DFT results

[r2SCAN meta-GGA] amorphous Ga-Zn oxide (Ga:Zn = 5:1), Ga atom (bonded to 3 O; to 4 O without the defect; 1.77 Å from the defect) at an O vacancy (charge 0; the missing O was bonded to 3 Ga; nearest metals Ga at 1.5 Å, Ga at 1.8 Å, Ga at 2.4 Å, Zn at 3.2 Å and Ga at 3.5 Å) (remark: such values missed their lab check; a learned potential made the glass): ⁷¹Ga C_Q = 16.1 MHz, quadrupole asymmetry parameter η = 0.87
[r2SCAN with semicore states] indium gallium oxide (amorphous, 1 In per 1 Ga), Ga atom (bonded to 4 O at 1.77 to 1.88 Å), defect-free, quenched sample 8 (remark: such values missed their lab check; a learned potential made the glass; the sign means little, as η is near 1): ⁷¹Ga C_Q = 18.9 MHz
[LAK on r2SCAN geometries] amorphous InGaZnO_x (In/Ga/Zn molar ratio 1/2/1), Ga atom (bonded to 4 O at 1.82 to 1.86 Å), defect-free, quenched sample 8 (remark: such values missed their lab check; a learned potential made the glass): ⁷¹Ga C_Q = 9.4 MHz
[r2SCAN meta-GGA] amorphous In-Ga-Zn oxide (In:Ga:Zn = 1:4:1), Ga atom (bonded to 5 O; to 6 O without the defect; 3.35 Å from the defect) at interstitial H (charge -1; as a hydroxyl; nearest metals Ga at 2.4 Å, Ga at 2.5 Å, Ga at 2.6 Å, Ga at 3.0 Å and In at 3.1 Å) (remark: such values missed their lab check; a learned potential made the glass; metals trap two of the electrons, and in HSE06 such forms are almost never as stable as charge +1): ⁷¹Ga C_Q = 22.7 MHz, quadrupole asymmetry parameter η = 0.78